First-principles data

As measured, LiIO3 (P63) has a thermal conductivity of 1.27 W/(m K) (α, single crystal, in the basal plane), a thermal conductivity of 1.27 W/(m K) (in the basal plane, 300 K) and a thermal conductivity of 0.65 W/(m K) (α, single crystal, along c).
Q: What does GGA-PBEsol give for α-lithium iodate?
A: The lowest zone-centre optic mode frequency (negative when imaginary) is 111.6 cm-1, the average κL at room temperature is 2.474 W/(m K), the κL (⊥ c, 300 K) is 2.362 W/(m K), the lattice thermal conductivity in the c direction at room temperature is 2.699 W/(m K) and the average κL at room temperature (isotopically pure) is 2.479 W/(m K).

Task: estimate the HSE result for ordered Cs0.5Na0.5Li2As0.5P0.5 (Pmm2, orthorhombic).
Answer: lowest zone-centre optic mode frequency (negative when imaginary) 56.68 cm-1

Q: What does GGA-PBEsol give for scandium yttrium nitride (Sc4Y3N7) (R3m, rhombohedral)?
A: The lowest zone-centre optic mode frequency (negative when imaginary) is 80.00 cm-1.

Task: estimate the GGA-PBEsol result for Ti2GeO (R3m).
Answer: lowest zone-centre optic mode frequency (negative when imaginary) 107.5 cm-1